First-principles data

At the r2SCAN on HSE06 geometries level, Na on In's site in zinc-blende InP [F-43m] (charge -1, spin 1/2, about C3v symmetry) shows a net spin on all the In atoms of 0.00 electrons, a net spin on all the Na atoms of 0.05 electrons and a net spin on all the P atoms of 0.95 electrons.
According to r2SCAN on HSE06 geometries, a Ta dopant on a Ga site (Ta_Ga) in GaN (gallium nitride) (charge +1, spin 1/2, about Cs symmetry, nucleus: N with 3 Ga at 1.97 to 1.98 Å and 1 Ta at 2.02 Å, 2.02 Å from the atom with the most spin) (remark: in a test radical the isotropic part was over 25% off the all-electron value) has an isotropic ¹⁴N hyperfine coupling a of -0.79 MHz and an axial ¹⁴N hyperfine coupling b (A∥ = a + 2b) of 1.41 MHz.
At the harmonic transition-state theory on r2SCAN+rVV10//rev-vdW-DF2 level, the reaction Al(C2H5)2Cl* → Al(C2H5)Cl* + C2H5* on Al-terminated NiAl(100) (remark: the same calculation in rev-vdW-DF2 missed its lab check on barriers) shows a log10 of the forward rate constant in s⁻¹ (200 °C) of 10.7, a log10 of the forward rate constant in s⁻¹ (300 °C) of 11.1, a log10 of the forward rate constant in s⁻¹ (400 °C) of 11.3, a log10 of the backward rate constant in s⁻¹ (300 °C, per site at unit coverages) of 6.2 and a log10 of the reaction probability per collision from the gas (300 °C) of 0.0.
At the DFT (r2SCAN) level, an O atom (bonded to 2 In and 2 Ga; to 1 In and 2 Ga without the defect; 3.43 Å from the defect) at interstitial H (charge -1; as H on metal; nearest metals Ga at 1.6 Å, In at 2.1 Å, Ga at 2.8 Å, Ga at 2.8 Å and Ga at 2.8 Å) in amorphous indium-gallium oxide (1:2 In:Ga) (remark: not checked against measurements; a learned potential made the glass; usually not the lowest form at this charge; without the cell's charged background, about 0.2 eV higher per unit of positive charge; with the core hole its sign may differ) shows an initial-state O 1s binding-energy shift (relative to its element's mean in the defect-free film) of 0.09 eV and an initial-state O 1s binding-energy shift (relative to the same atom without the defect) of 0.10 eV.
According to RPBE on r2SCAN geometries, Re migration by the vacancy mechanism in RuAl [Pm-3m] (starting from Re on Ru's site and a vacancy of Ru, whose lowest pair has Re moved to Al's site) (remark: not checked against measurements; an upper bound; activation energies built on it missed their lab check) has a migration barrier (in all three dimensions) of 2.15 eV and a top of the highest hop in which the guest moves (above the lowest guest-vacancy pair) of 2.04 eV.
At the HSE06//r2SCAN+rVV10 level, Ge(110)-H surface (one H on each top Ge atom) at an adsorbed HCl coverage of 2.9 per nm² (1.36 nm² surface cell) (remark: a rebuilt layer, which a real surface needn't reach; r2SCAN+rVV10 missed its lab check on level shifts) shows a highest occupied level of the slab's upper half (relative to vacuum) of -5.41 eV and a lowest unoccupied level of the slab's upper half (relative to vacuum) of -3.81 eV.
According to r2SCAN+rVV10//rev-vdW-DF2, the elementary step N2H4* → NH2NH* + H* on I-covered Mo(110) with 6.2 preadsorbed I atoms per nm² (surface cell area 1.12 nm²) (remark: not checked against measurements) has a reaction energy (each species adsorbed separately) of -1.05 eV.
At the PBEsol on rescaled r2SCAN geometries level, an isolated [0001] nanowire with a diameter of 0.43 nm, made of Cu2Al3 [P-3m1] (wire stoichiometry Al3Cu2, 5 atoms in the 1D unit cell) shows a density of states at the Fermi level of 0.666 states/(eV atom).
At the RPBE//rev-vdW-DF2 level, HCHO* → HCO* + H* on Cp-precovered Ru(0001) (1.9 Cp/nm²) (surface cell area 1.59 nm²) (remark: a reactant or product has no intact minimum) shows an activation barrier from the adsorbed reactant of 0.08 eV.
According to r2SCAN+rVV10, one H2 molecule in Y2O3 glass (at one cell's bottleneck, in a ring of 4 Y and 4 O atoms, centred 1.95 Å from the nearest atom of the undisturbed glass, closest contact H to O 1.77 Å, at the transition state) (remark: a learned potential made the glass; for the intact gas, which may also react with the glass) has a harmonic wavenumber of the guest with the glass held still (highest mode) of 3990 cm-1, a harmonic wavenumber of the guest with the glass held still (2nd highest mode) of 1120 cm-1, a harmonic wavenumber of the guest with the glass held still (3rd highest mode) of 810 cm-1, a harmonic wavenumber of the guest with the glass held still (4th highest mode) of 520 cm-1 and a harmonic wavenumber of the guest with the glass held still (5th highest mode) of 500 cm-1.
At the hybrid DFT (HSE06) level, the As vacancy neighboring a Be dopant on a Ga site (V_As–Be_Ga) in GaAs (gallium arsenide) (N↑ − N↓ equivalent to 0 μB at q = +2 and 1 μB at q = +1) (remark: one charge is never the lowest (negative U); such values missed their lab check) shows an emission width at 0 K (electron capture at charge +2) of 0.12 eV.
According to r2SCAN on r2SCAN+rVV10 geometries, the reaction Si-Si + HBr → Si-Br + H-Si of one molecule with one Si-Si bond in a-Si:H with 10 at.% H (H12Si108 model) (typical homopolar bond of 2.29 Å, target Si with 1 H and 3 Si neighbours, departing Si with 4 Si neighbours making 103°, 113°, 123° with the bond) (remark: barely checked against measurements; a learned potential made the glass; some cells of the glass have a lower form; probably about 0.2 eV too low, to judge by coupled cluster on molecules; the attacked bond doesn't fully break) has a transition-state energy (relative to the free gas and the empty glass) of 1.51 eV.
At the PBEsol + Kubo-Greenwood level, randomly placed Mo atoms on Al sites in CuAl2 [I4/mcm] (2.9 per 100 lattice sites, or 4% of the Al sites, atoms at rest, averaged over directions) shows a residual resistivity of 49.9 μΩ cm and a residual resistivity per defect concentration of 17 μΩ cm per % of sites.
According to HSE06 on r2SCAN geometries, an In atom (bonded to 6 O at 2.09 to 2.58 Å) in amorphous indium-gallium oxide (2:1 In:Ga) (pristine, quenched model 6) (remark: such values missed their lab check, which had only other elements; a learned potential made the glass) has a quadrupole coupling C_Q of ¹¹⁵In of 260 MHz.
According to r2SCAN ΔSCF on r2SCAN+rVV10 geometries, a Si atom (in F2Si; bonded to 2 F, and to Cl and Si of the surface) of reacted SiF2 (turned into ClF2Si (with Cl from the slab, on Si)) on 2×1-reconstructed Si(100) slab with both atoms of every dimer singly Cl-terminated (surface concentration Γ = 0.85 nm⁻²) (remark: its lab check passed, but had no case like this; other products may be lower) has a core-level Si 2p3/2 binding energy (from the vacuum level of the adsorbate-free surface, calibrated to one measured line) of 108.07 eV, a core-level Si 2p3/2 binding-energy shift (relative to the substrate's own line) of 3.15 eV, an initial-state part of the Si 2p3/2 shift (relative to the substrate's own line) of 1.68 eV and a final-state (screening) part of the Si 2p3/2 shift (relative to the substrate's own line) of 1.47 eV.
According to r2SCAN molecular dynamics, the recoil ejection of SiCl from the surface of H-capped Si0.5Ge0.5(100)-(2×1) surface (one H per dimer atom) in which 3.3 H per nm² have been exchanged for Cl (recoil: 8.046 eV to whole SiCl, direction: outward normal, Si-Ge bonds to surface: 3, depth of group's Si below highest atom: 1.93 Å, cell: 1.22 nm², temperature: 0 K, one trajectory) has a magnetic moment within the SiCl's atomic spheres (at 126.7 fs) of 0.19 μB, a magnetic moment within the SiCl's atomic spheres (at 161.9 fs) of 0.21 μB and a magnetic moment within the SiCl's atomic spheres (at 205.9 fs) of 0.28 μB.